* rocksalt magnesium monoxide, Ni substituting for Mg (Ni_Mg), neutral charge state, spin moment 2 μB, defect density 1×10²⁰ cm⁻³: HSE06 (partly with r²SCAN force constants) + T-matrix and Boltzmann transport (remark: the same calculation in r2SCAN missed its lab check; leaves out scattering by the defect's spin or reorientation) lattice thermal conductivity at 300 K (with only the defect's mass change) 47.5 W/(m K), lattice thermal conductivity at 300 K (with only the defect's force-constant change) 54.2 W/(m K)
* wurtzite AlN (space group P63mc), As on N's site, neutral, 1e20 defects/cm³, averaged over directions: r²SCAN + T-matrix and Boltzmann transport (remark: this method missed its lab check) lattice thermal conductivity at 300 K (with only the defect's mass change) 166 W/(m K), lattice thermal conductivity at 300 K (with only the defect's force-constant change) 198 W/(m K)